First-principles data

Lu2W3O12 in P-4m2
functional: DFT (PBE)
computed VBM–CBM gap: 3.7 eV